| crystal | space group | case | functional | remark | result |
|---|---|---|---|---|---|
| hydroxylated (-111)-oriented monoclinic HfO2 surface with 2.3 × 10¹⁴ terminal and 2.3 × 10¹⁴ bridging OH per cm² | - | band of the bend of OH bonded to two Hf (the highest in wavenumber of 4 such; one mode per cell) at the reacting site before the step O-H* + O-MoO2Cl* → (O)2MoO2* + HCl (earlier: MoO2Cl2 binds at O-H and loses Cl as HCl), lateral cell size 1.3 nm² | PBEsol | such values missed their lab check in r2SCAN+rVV10; other bonds also changed, which the equation doesn't show | harmonic wavenumber 1110 cm-1 |
| NO on Si(100)-(2×1) bearing a NH2–H pair on every dimer in the same-side (non-alternating) arrangement along the row | - | coverage 0.85 per nm², reacted: its N on 2 Si, inserted into a surface bond, and in the surface 1 Si-Si bond opened | HSE06-D3//r2SCAN+rVV10 | not checked against measurements; other products may be lower | reactive adsorption energy from the gas (negative if exothermic) -1.65 eV |
| TS3 for Si-Ge bond rupture by H2O with NH3 assistance in SiH2(OH)-GeH3, a cluster representing SiGe, in water | - | 3 further explicit waters, etchant at 1 mol/L, associative path; at this point: H transfer | ωB97M-V/SMD//B3LYP-D4 | - | intrinsic atomic orbital charge on the central Si 1.34 e; intrinsic atomic orbital charge on the leaving Ge -0.09 e |
| bimolecular gas-phase exchange NbF5 + BBr3 → NbBrF4 + BBr2F | - | - | transition-state theory with Eckart tunneling on PBE0-D3(BJ)//ωB97X-D3(BJ) | not checked against measurements; overstated, as the saddle lies below the reactants | log10 of the rate constant in cm³ molecule⁻¹ s⁻¹ (100 °C, high-pressure limit) -15.6; log10 of the rate constant in cm³ molecule⁻¹ s⁻¹ (200 °C, high-pressure limit) -15.4; log10 of the rate constant in cm³ molecule⁻¹ s⁻¹ (300 °C, high-pressure limit) -15.3; log10 of the rate constant in cm³ molecule⁻¹ s⁻¹ (400 °C, high-pressure limit) -15.1 |
| otherwise hydrogen-covered InN(0001) surface | - | reaction SiH2(g) + NH2* → NH(SiH3)* (insertion in a surface bond) at a surface In atom, fractional H surface coverage 0.75, In-H at a neighbouring site, slab supercell with 1.30 nm² surface area per side | RPBE//r2SCAN+rVV10 | not checked against measurements; a higher saddle may lie on the way; the surface rearranged as it relaxed | activation barrier (from the adsorbed state) 3.15 eV; reverse barrier 2.42 eV |
| interstitial O in amorphous In-Ga oxide (In:Ga = 3:1) | - | at a site where it rests at charge 0 as a peroxide ion, with O bonded to In at 2.16 Å, In at 2.25 Å, In at 2.45 Å, and O bonded to Ga at 2.01 Å, In at 2.10 Å, Fermi level at the conduction band minimum, against ½O2 | HSE06 (relaxed in HSE06) | a learned potential made the glass; not checked against measurements, and a related check on crystals missed; one site in one model | formation energy (charge -2) -0.58 eV |
| an NbOI2-type monolayer of NbOBr2 | - | at +2% strain along the metal-oxygen chain axis with the other axis held, uniform polarization reversal at fixed lattice, s is the path length over all atoms | r2SCAN+rVV10 | not checked against measurements | polar displacement of the metals along the metal-oxygen chain axis at s = 0.07 Å 0.17 Å; polar displacement of the metals along the metal-oxygen chain axis at s = 0.13 Å 0.14 Å; polar displacement of the metals along the metal-oxygen chain axis at s = 0.21 Å 0.09 Å; polar displacement of the metals along the metal-oxygen chain axis at s = 0.3 Å 0.02 Å; polar displacement of the metals along the metal-oxygen chain axis at s = 0.4 Å 0.00 Å |
| amorphous Ga2O3 | - | O atom (bonded to 3 Ga; 3.22 Å from the defect) at interstitial H (charge -1; as a hydroxyl; nearest metals Ga at 2.4 Å, Ga at 2.5 Å, Ga at 2.6 Å, Ga at 2.6 Å and Ga at 2.9 Å) | r2SCAN | not checked against measurements; a learned potential made the glass; metals trap two of the electrons; includes a lasting rearrangement of the glass; without the cell's charged background, about 0.2 eV higher per unit of positive charge; with the core hole its sign may differ | initial-state O 1s binding-energy shift (relative to its element's mean in the defect-free film) 0.10 eV; initial-state O 1s binding-energy shift (relative to the same atom without the defect) 0.23 eV |
| BHOC(CH3)(CHC(CH3)(O))* → BOC(CH3)(CHC(CH3)(O))* + H* on Ir(100) | - | - | rev-vdW-DF2 | the saddle is mainly another motion than the bond's breaking | B-H distance in the transition state (breaking bond) 1.23 Å; magnitude of the transition state's imaginary frequency (rigid slab) 246 cm-1; net Bader charge on the adsorbate in the transition state -0.23 e; zero-point correction to the forward barrier -0.05 eV |
| CH3NC(CH3)NCH2 adsorbate on Al/Cu-terminated η2-CuAl(001) slab (axes b < c < a) | - | - | detailed balance with unit sticking on RPBE//rev-vdW-DF2 | the same calculation in rev-vdW-DF2 missed its lab check on binding energies | log10 of the desorption rate constant in s⁻¹ (200 °C) -5.5; log10 of the desorption rate constant in s⁻¹ (300 °C) -1.2; log10 of the desorption rate constant in s⁻¹ (400 °C) 1.9 |
| Mn diffusion along the (10-12)[1-210] symmetric tilt grain boundary in hcp Ru | - | - | PBEsol | the same calculation in r2SCAN missed its lab check; may depend on the cell's width | migration barrier of the Mn interstitial or interstitialcy (along [10-1-1]) 2.88 eV |
| H/NbN(100) with 1.3 H atoms nm⁻² adsorbed on the originally clean surface | - | lateral cell area of 0.78 nm² | r2SCAN+rVV10 | from a provisional projection | mean H-Nb ICOHP (added H bonded to 1 Nb) -3.74 eV; mean H-Nb bond order ICOBI (added H bonded to 1 Nb) 0.73 |
| (2×1)-O phase on W(110), with half a monolayer of O in threefold hollow sites | - | recoil ejection of O from the surface, θ = 25° from the outward normal, φ random over open azimuths, highest atom O with 3 O-W surface bonds, ER = 8.207 eV, 1.13 nm² cell, T = 0 K, one trajectory | r2SCAN molecular dynamics | - | force pulling the O back (at 6.62 fs) 5.21 eV/Å; force pulling the O back (at 13.71 fs) 4.73 eV/Å; force pulling the O back (at 25.24 fs) 1.66 eV/Å; force pulling the O back (at 40.36 fs) 0.75 eV/Å; force pulling the O back (at 61.8 fs) 0.21 eV/Å; force pulling the O back (at 88.57 fs) 0.04 eV/Å |
| AlTa2C | P63/mmc, No. 194 | Pd replacing Al | PBEsol on r2SCAN geometries | not checked against measurements | solution energy (against bulk Pd and bulk Al) 0.17 eV |
| single-layer CuInP2Se6 with the CuInP2S6 structure | - | initially polar structure relaxed under -1% biaxial strain, P pointing up | LDA | the same calculation in r2SCAN+rVV10 missed its lab check | height of the mobile cation above the layer's middle 1.304 Å |
| tetragonal TiSrO3 | I4/mcm, No. 140 | Cd replacing Ti, net magnetization 1 μB (q = +1), 0 μB (q = 0), metastable geometry for q = 0 | HISS | depends on the cell's size; may include a distortion of the host itself; such barriers missed their lab check, and real ones can be far lower | classical capture barrier from the configuration-coordinate curves (electron capture at charge +1) 0.37 eV |